Simulation summary

Task: estimate the HSE06 hybrid DFT result for the (101) surface of Tl2Fe3S4 [Ibam] (ending in S over S, from the bulk band edges).
Answer: surface ionization energy 5.17 eV

Q: What does HSE06 hybrid DFT give for the monoclinic Fe1 I2 (001) surface [C2/m, No. 12] (outermost layer I, subsurface Fe, from the bulk band edges)?
A: The surface ionization energy is 6.56 eV.

Q: What does HSE06 hybrid DFT give for the (001) surface of Lu5Ru2O12 [C2/m] (ending in half a plane of Ru over 2 O, from the bulk band edges)?
A: The surface ionization energy is 7.14 eV.